Computed values

At the r2SCAN+rVV10 level, the reaction CH3* + H* → CH4(g) (recombinative desorption) at two neighbouring atoms of a step's edge (C-CH3 and C-H) on otherwise H-passivated 4H-SiC(0001) surface with bilayer-high steps (periodic surface cell, 2.62 nm²) (remark: the saddle covers only part of the step) shows a zero-point correction to the activation barrier of -0.28 eV. At the r2SCAN+rVV10 level, the etch step (*CH2)(*O)2SiF + HF(g) + HF(g) → (*CH2)(*O)SiF2 + *OH + HF(g) (HF breaking the Si-O back bond, with a second HF as the proton's relay; CH2 in place of one of the site's O neighbours) on SiO2(101) surface in the α-cristobalite phase with a silanol number of 4.9 OH/nm² (single silanols) (supercell cross-section 1.63 nm²) shows a zero-point correction to the activation barrier (from the adsorbed state) of -0.04 eV, a zero-point correction to the transition-state energy (relative to the separated reactants) of 0.12 eV, a zero-point correction to the co-adsorption energy of both molecules before reaction of 0.16 eV and a zero-point correction to the reaction energy (from the separated reactants to the separated products) of 0.10 eV. According to r2SCAN+rVV10, the ligand transfer F* + TiCl4 → Cl* + TiFCl3, which hands Cl to a top Hf atom (originally bonded to 6 F) on HfF4(100) (1.52 nm² cell) (remark: the saddle may be that of another motion) has a zero-point correction to the activation barrier (from the adsorbed state) of -0.01 eV and a zero-point correction to the transition-state energy (relative to the separated reactants) of 0.03 eV. According to r2SCAN+rVV10, the etch step CHF3(g) → CHF2 (on 1 Ge) + F (on 1 Ge) (CHF3 breaking its C-F bond) on clean Ge(100)-p(2×2) with buckled dimers (1.28 nm^2 surface supercell) has a zero-point correction to the activation barrier (from the adsorbed state) of -0.06 eV, a zero-point correction to the transition-state energy (relative to the separated reactants) of -0.05 eV, a zero-point correction to the adsorption energy before reaction of 0.01 eV and a zero-point correction to the reaction energy (from the separated reactants to the product) of -0.03 eV.